Simulation summary

r2SCAN gives the Ca_Zr-Sr_Zr associate in monoclinic ZrO₂ (remark: the host may rearrange around Ca_Zr–Sr_Zr(-2)) a transition level above valence band (-2/-4) of 1.32 eV.